Calculated properties

| crystal | space group | system | method | remark | result |
|---|---|---|---|---|---|
| zinc blende GaN with B on 4.17% of the cation sites | - | stress-free, one quasi-random Ga46B2N48 cell | HSE06 on r2SCAN+rVV10 geometries | not checked against measurements | valence band offset relative to the wurtzite phase (anion-aligned) 0.00 eV; E_CBM − E_CBM(wurtzite), aligned at the anions -0.18 eV |
| gaseous SiH2(tBu) | - | name: (tert-butyl)dihydridosilicon | ωB97X-D3(BJ) | - | ZPE 3.741 eV |
| the reaction Ti(CH3CH(CH3)O)2(NH3)* → Ti(CH3CH(CH3)O)2(NH2)* + H* on N/Ti-terminated TiN(100) | - | - | optB88-vdW//rev-vdW-DF2 | this method puts whole depositions too far uphill | reaction energy at infinite separation of the adsorbed species -0.40 eV |
| bare (110) face of RuAl | - | Cl atom (bonded to Al and 2 Ru of the surface) of reacted SiCl2 (split into ClSi (on Al and Ru) and Cl (on Al and Ru)), at a coverage of 1.00/nm² | RPBE ΔSCF on r2SCAN+rVV10 geometries | not checked against measurements; other products may be lower | ΔBE(Cl 2p3/2) vs. Cl bonded to Si in SiCl2(g) (adsorbate-free surface work function Φ added) -2.59 eV |
| Lu adatom on Al/Lu-terminated C15 Al2Lu(110) | - | most stable termination, unreconstructed | r2SCAN meta-GGA | not checked against measurements; its lowest form is Lu on Al's site plus Al adatom; a lower path may exist; uses lower magnetic states in which it wasn't relaxed; a lower electronic state may exist; this ideal face wouldn't be stable in equilibrium | harmonic TST attempt frequency for the hop across [-110] 12 THz; unstable-mode frequency at the saddle point, across [-110] (magnitude) 1.3 THz |
| Mo(110) (clean surface) | - | surface Mo atom (bonded to 10 Mo, and to Mo and Cl of the adsorbate; level with the adsorbate-free surface's top heavy atom; one of 3 alike) beside the adsorbed product of the step MoCl5 → MoCl4* + Cl*, at a coverage of 0.89/nm² | r2SCAN ΔSCF on r2SCAN+rVV10 geometries | its lab check passed, but had no case like this; the product may have lower forms | Mo 3d5/2 binding energy (referenced to the Fermi level, calibrated to one measured line) 227.71 eV; binding energy offset of the molybdenum 3d5/2 photoemission peak from the substrate's own peak -0.18 eV; Mo 3d5/2 XPS shift due to initial-state effects, measured from the substrate's own peak -0.19 eV; final-state contribution to the Mo 3d5/2 core-level shift relative to the substrate peak 0.01 eV |
| α-cristobalite SiO2(101) with 4.9 single silanols per nm² | - | band of the bend of OH bonded to Si (the 3rd highest in wavenumber of 3 such; 3 modes per cell) at the reacting site after the step O-H* + Hf(OMe)4 → O-Hf(OMe)3* + MeOH, 1.6 nm² cell | DFT (PBEsol) | such values missed their lab check in r2SCAN+rVV10; the product may have lower forms | intensity-weighted centroid of the harmonic frequencies 890 1/cm |
| substitutional Ru on the Ta site in amorphous Ta2N | - | average over sites | RPBE on r2SCAN geometries | not checked against measurements; a learned potential made the glass | substitution energy with bulk Ru and bulk Ta as reference states 1.00 eV |
| anatase TiO2 with 1 Ga for Ti and 1 P for Ti in 16 formula units | - | lowest arrangement found, stress-free, space group P1, the ideal anatase cell's axes a ≤ b, single domain at 0 K and fixed strain | DFT (PBEsol) | the same calculation in r2SCAN+rVV10 missed its lab check; the cell is polar, so this may be a frozen ferroelectric's response | isotropic average of the static dielectric tensor 41.7; static dielectric constant ε_0 in the a direction 48.3; static κ along the b axis 52.8; static dielectric constant along c 24.0 |
| two-atom system of uncharged Ne and I in free space | - | state: lowest found, energy reference: free atoms | scalar-relativistic r2SCAN | not checked against measurements | interaction energy at a separation of 1.8 Å 4.253 eV; interaction energy at a separation of 2 Å 2.119 eV; interaction energy at a separation of 2.2 Å 1.022 eV; interaction energy at a separation of 2.4 Å 0.472 eV; interaction energy at a separation of 2.6 Å 0.204 eV; interaction energy at a separation of 2.8 Å 0.077 eV |
| amorphous InGaZnO4 | - | O atom (bonded to 2 In and 1 Ga; 3.06 Å from the defect) at an O vacancy (charge 0; the missing O was bonded to 1 In and 2 Ga; nearest metals Ga at 1.6 Å, Ga at 1.8 Å, In at 2.3 Å, Zn at 2.9 Å and Zn at 3.0 Å) | r2SCAN meta-GGA | not checked against measurements; a learned potential made the glass; with the core hole its sign may differ | initial-state oxygen 1s core-electron binding energy minus its mean value in the film without defects -0.48 eV; initial-state ΔBE(O 1s) vs. the same atom without the defect 0.10 eV |
| N(CH3)3 adsorbed on Ru(0001) | - | - | RPBE//rev-vdW-DF2 | the same calculation in rev-vdW-DF2 missed its lab check | energy of adsorption (negative = exothermic) -0.08 eV; ΔE_f (vs. CH4(g), NH3(g), H2(g)) 3.09 eV |
| gas-phase dissociation Co(NMe2) → Co + NMe2 | - | - | ωB97M-V//ωB97X-D3(BJ) | not checked against measurements; a ground state's spin is unsure; spin-contaminated | bond dissociation energy (BDE) at 0 K 2.42 eV |
| wurtzite-structure GaN with 25% of its cation sites occupied by Nd | - | stress-free, Ga36Nd12N48 SQS supercell, one configuration | r2SCAN meta-GGA | the same calculation in r2SCAN+rVV10 missed its lab check | high-frequency relative permittivity ε_∞ perpendicular to c 6.35; high-frequency dielectric constant parallel to the c axis 6.36 |
| gas-phase dissociative electron attachment e⁻ + MoMeF2 → MoF2 + CH3⁻ | - | - | B2GP-PLYP-D3(BJ)//ωB97X-D3(BJ) | not checked against measurements | E_th (thermochemical, 0 K) 2.66 eV |
| the third transition state in the aqueous cleavage of the Si-O bond of Si(OSiH3)3-OH (a cluster model of SiO2) by HF | - | 3 further explicit waters, etchant at 1 mol/L, associative path; at this point: Si-O breaks | ωB97M-V/SMD//B3LYP-D4 | - | Wiberg bond order between the central Si and the leaving O 0.25; charge of the central Si in Knizia's intrinsic atomic orbital scheme 1.94 e; leaving O atom charge (IAO) -0.72 e |
| clean (101) face of TiO2 in the anatase structure | - | Cl atom (in Cl3MoO; bonded to Mo; Cl-Mo 2.29 Å) of reacted MoOCl4 (split into Cl3MoO (on O and Ti) and Cl (on Ti)), at a coverage of 0.86/nm² | r2SCAN+rVV10 | other products may be lower | Δz above the uppermost heavy atom of the adsorbate-free surface 4.0 Å |
| the gas-phase dissociative ionization e⁻ + SiH3(SH) → SiH2(SH) + H⁺ + 2 e⁻ | - | - | PBE0-D3(BJ)//ωB97X-D3(BJ) | not checked against measurements | E_th (thermochemical, 0 K) 17.24 eV |
| amorphous Si3N4 film surface with NH2 and NH site densities of 4.3 and 4.3 nm⁻², respectively | - | reaction N-H* + HfCl4 → N-HfCl3* + HCl at a full inhibitor layer of benzoic acid (bound by PhCOOH + NH2* → C7H5O2* + NH3; 4.3 per nm²), less one molecule per cell,, 1.16 nm² slab cell, gas phase at 10 Pa | transition-state theory on ωB97M-V//r2SCAN+rVV10 | not checked against measurements; its edge-sharing tetrahedra may be unusually reactive; one patch of a glass that a learned potential made; the slab has a lower form; with estimated vibrations | Arrhenius activation energy of the reaction from the adsorbed state at 250 °C 1.48 eV; base-10 logarithm of the unimolecular rate constant from the adsorbed state in s⁻¹ at 250 °C -3.5; log10 of the reverse rate constant in s⁻¹ at 250 °C 10.8; log10 of the reactive sticking coefficient at 250 °C -14.0 |
| Cu2O(100) with 5.6 bridging OH/nm² (model of native copper oxide) | - | reaction Ru(tmm)(CO)3 → C7H5O3Ru* + H* (by C-H scission; Ru(tmm)(CO)3 = tricarbonyl(trimethylenemethane)ruthenium), lateral cell area: 1.43 nm² | r2SCAN+rVV10 | - | Bader partial charge on the reacting Cu atom in the transition-state structure 0.54 e; Bader partial charge on the reacting O atom in the transition-state structure -1.19 e; Bader partial charge on the reacting C atom in the transition-state structure -0.49 e; Bader partial charge on the reacting H atom in the transition-state structure 0.45 e |
| clean α-Al2O3(0001) slab | - | Si atom (bonded to 3 H and N, and to O of the surface) of intact adsorbed trisilylamine, at a coverage of 0.73/nm² | r2SCAN on r2SCAN+rVV10 geometries | at best metastable, as a reacted form is lower | Q_Bader of Si (ground state) 2.82 e; Bader charge on core-ionised Si, counting the hole's positive charge 2.21 e; Bader electrons gained by the adsorbate upon core-hole creation (overestimates the charge transfer) 0.30 |
| an isolated pair of neutral Mn and Ni atoms | - | lowest electronic state found, classical scattering by the repulsive part of the potential, by centre-of-mass energy | scalar-relativistic CCSD(T) | not checked against measurements; less sure, as one determinant describes the pair poorly | momentum-transfer cross section at 100 eV 3.07 Å²; momentum-transfer cross section at 300 eV 1.91 Å²; momentum-transfer cross section at 1000 eV 1.04 Å²; momentum-transfer cross section at 3000 eV 0.551 Å² |
| Cu | Fm-3m | solute W on the (100) surface, unreconstructed vicinal (9 -1 1) surface, steps along [011], terrace width 11.4 Å, one W per 7.6 Å of step length, W adatom attached to the step | DFT (PBEsol) | converged only to about 0.04 eV | change in work function (Φ − Φ_clean) -0.18 eV |
| rhodium vacancy at the silicon-terminated (011) face of RhSi in the MnP structure | - | most stable termination, unreconstructed | r2SCAN + transition-state theory with r2SCAN vibrations | this method missed its lab check on pure metals' adatoms; a lower path may exist | log10 D_defect (cm²/s) at 300 °C, ⊥ [100] -19.3; lg(δD) for surface mass transport, δD in cm³/s, T = 100 °C, across [100], stoichiometric crystal -55.8; lg(δD) for surface mass transport, δD in cm³/s, T = 300 °C, across [100], stoichiometric crystal -39.1; lg(δD) for surface mass transport, δD in cm³/s, T = 400 °C, across [100], stoichiometric crystal -34.5 |